Simulation summary

F⁺ fragment ion production via e⁻ + SeF2 → SeF + F⁺ + 2e⁻ in the gas phase by CCSD(T)//ωB97X-D3(BJ) (remark: not checked against measurements) -> thermodynamic threshold energy at 0 K 20.89 eV
the gas-phase dissociative ionization e⁻ + In(OAc)3 → In(OAc)2⁺ + OAc + 2 e⁻ by B2GP-PLYP-D3(BJ)//ωB97X-D3(BJ) (remark: not checked against measurements) -> thermodynamic threshold energy at 0 K 11.05 eV
InCl(PH3) + Cl⁻ channel of DEA to gaseous InCl2(PH3) by PBE0-D3(BJ)//ωB97X-D3(BJ) (remark: not checked against measurements) -> thermodynamic threshold energy at 0 K -1.34 eV
the gas-phase dissociative electron attachment e⁻ + B(NMe2)2 → B(NMe2) + NMe2⁻ by CCSD(T)//ωB97X-D3(BJ) (remark: not checked against measurements) -> thermodynamic threshold energy at 0 K 2.71 eV
the gas-phase ion-pair formation e⁻ + TeBr(NH2) → TeBr⁺ + NH2⁻ + e⁻ by CCSD(T)//ωB97X-D3(BJ) (remark: not checked against measurements) -> thermodynamic threshold energy at 0 K 10.25 eV
F atom elimination from MoOFCl upon gas-phase electron capture to leave the MoOCl⁻ anion by CCSD(T)//ωB97X-D3(BJ) (remark: not checked against measurements; some of this molecule's thresholds have a large triples correction; a ground state's spin is unsure) -> thermodynamic threshold energy at 0 K 4.08 eV
Cl atom elimination from ZnFCl upon gas-phase electron capture to leave the ZnF⁻ anion by B2GP-PLYP-D3(BJ)//ωB97X-D3(BJ) (remark: not checked against measurements) -> thermodynamic threshold energy at 0 K 2.39 eV
gas-phase dissociative electron attachment e⁻ + SnCp(OH) → SnCp⁻ (rearranged) + OH by PBE0-D3(BJ)//ωB97X-D3(BJ) (remark: not checked against measurements) -> thermodynamic threshold energy at 0 K 3.03 eV